Q: What does PBEsol give for Ti6NO in P-31c?
A: The softest optical mode frequency at q = 0 (negative if unstable) is 112.7 cm⁻¹.

Task: estimate the PET-MAD-S 1.6 (machine-learned potential) result for SrCa4Mg in P4/mmm, no. 123.
Answer: softest optical mode frequency at q = 0 (negative if unstable) 57.06 cm⁻¹

Task: estimate the PBEsol result for NiAuSnSb in P3m1, no. 156.
Answer: softest optical mode frequency at q = 0 (negative if unstable) 78.15 cm⁻¹

Task: estimate the PBEsol result for Zr2AsN in P4/mmm, no. 123.
Answer: softest optical mode frequency at q = 0 (negative if unstable) -132.4 cm⁻¹

Q: What does PBEsol give for TaNb5Ru6 in Immm, no. 71?
A: The softest optical mode frequency at q = 0 (negative if unstable) is 53.52 cm⁻¹.

Q: What does PBEsol give for Ga5PAs3Sb in Imm2, no. 44?
A: The softest optical mode frequency at q = 0 (negative if unstable) is 49.55 cm⁻¹.

Q: What does PET-MAD-S 1.6 (machine-learned potential) give for KNaHg2Br6 in R-3, no. 148?
A: The softest optical mode frequency at q = 0 (negative if unstable) is 24.35 cm⁻¹.

Q: What does PBEsol give for ScTlGeCl6 in P312, no. 149?
A: The softest optical mode frequency at q = 0 (negative if unstable) is 23.06 cm⁻¹.

Q: What does PBEsol give for FePt5 in P-62m, no. 189?
A: The softest optical mode frequency at q = 0 (negative if unstable) is 80.51 cm⁻¹.

Task: estimate the PBEsol result for Y3PtZn3Si2 in P-62m, no. 189.
Answer: softest optical mode frequency at q = 0 (negative if unstable) 99.76 cm⁻¹

Task: estimate the MACE-MPA-0+D3(BJ) (machine-learned potential) result for Re2SSeTe2 in P-1, no. 2.
Answer: softest optical mode frequency at q = 0 (negative if unstable) 84.46 cm⁻¹

Q: What does PET-OMat-S (machine-learned potential) give for YCu2As2 in P-3m1, no. 164?
A: The softest optical mode frequency at q = 0 (negative if unstable) is 72.24 cm⁻¹.